Simulation summary

Task: estimate the r2SCAN result for a neutral missing P atom (site 2 of 2) in Al4NP2As [Cm] (32 atoms per supercell).
Answer: calculated largest energy gap near the Fermi level 0.358 eV and calculated HOMO-LUMO gap 0.123 eV

Task: estimate the LDA (VWN) result for the (110) RuCuGa2 surface [P4/mmm] (4.4 Å slab).
Answer: calculated bandgap energy 0.00 eV

Q: What does WC give for the (110) surface of Ta4Rh5In [P4/mmm] (8.1 Å film)?
A: The near-Fermi-level density of states (DOS, window half-width ≈ 0.2 eV) is 0.848 states/eV per atom.

Task: estimate the PET-OMAD-S (machine-learned potential) result for Ba4PtP [C2/c] (remark: without LO-TO splitting).
Answer: highest Γ-point phonon frequency 205 cm-1